Simulation summary

## Hf<sub>2</sub>CrB<sub>6</sub> in #191
GGA-PBEsol results
transverse speed of sound in a polycrystal: 4.866 km/s
elastic Debye temperature: 762.3 K

## La<sub>2</sub>Y<sub>6</sub>Ag<sub>3</sub>Au in #107
GGA-PBEsol results
transverse speed of sound in a polycrystal: 1.958 km/s
elastic Debye temperature: 218.8 K

## Mo₈IrRuPt₄Ni₂ in Imm2
PET-OMat-S (machine-learned potential) results
transverse speed of sound in a polycrystal: 2.606 km/s
elastic Debye temperature: 354.6 K

## ordered Hf<sub>2</sub>TiSi<sub>0.5</sub>Ge<sub>1.5</sub> in #38
PET-OMat-S (machine-learned potential) results
transverse speed of sound in a polycrystal: 2.823 km/s
elastic Debye temperature: 357.2 K